Calculated properties

Task: estimate the mBEEF result for monoclinic Sr2BaPbS4 (No. 10).
Answer: enthalpy of formation -1.94 eV/atom

Task: estimate the LDA result for monoclinic KTl2TaO4 (No. 8) (remark: doubtful: it includes the strain energy of another functional's geometry).
Answer: enthalpy of formation -2.01 eV/atom